Simulation summary

## Na5Mg3Ti2S10 in C2/m
DFT (PBEsol) results
mass per unit volume: 2.67 g/cm³
N(EF): 0.28 per eV per atom

## SnBr₂ in P4₂/mnm
r2SCAN+rVV10 results
mass per unit volume: 4.31 g/cm³
formation energy with respect to competing phases: 64 meV atom⁻¹
energy of cohesion: 2.91 eV atom⁻¹
observed: SnBr2 (Pnma): density 4.923 g/cm³, cohesive energy 193 kcal/mol (298 K)

## KMn₂FeS₄ in P2/c
r2SCAN meta-GGA results
mass per unit volume: 2.68 g/cm³
formation energy with respect to competing phases: 40 meV atom⁻¹
energy of cohesion: 4.01 eV atom⁻¹

## Nb₂Os in I4/mmm
r2SCAN meta-GGA results
mass per unit volume: 12.49 g/cm³
formation energy with respect to competing phases: 71 meV atom⁻¹
energy of cohesion: 7.23 eV atom⁻¹
N(EF): 0.61 per eV per atom